First-principles data

Within r²SCAN, Ba2CaO2I2 (space group I4/mmm) is found to have a density ρ of 5.10 g/cm³, an energy relative to competing phases of 84 meV per atom and a cohesive energy per atom of 4.66 eV per atom. Within r²SCAN, monoclinic sodium niobate (NaNbO3) (space group Cc, monoclinic) is found to have a density ρ of 3.59 g/cm³ and a cohesive energy per atom of 5.89 eV per atom. In experiments on NaNbO3 (orthorhombic, Pbcm), the density is 4.55 g/cm³. hexagonal ZnSc5Sb3 (space group P63/mcm, hexagonal) was studied in r2SCAN+rVV10, where its density ρ equals 5.70 g/cm³, its energy relative to competing phases equals 38 meV per atom, its cohesive energy per atom equals 4.34 eV per atom and its Fermi-level density of states equals 0.73 per eV per atom. Within r²SCAN, Ti4PdZnGa10 (space group P4/mmm) is found to have a density ρ of 7.29 g/cm³, an energy relative to competing phases of 10 meV per atom, a cohesive energy per atom of 3.75 eV per atom and a Fermi-level density of states of 0.29 per eV per atom.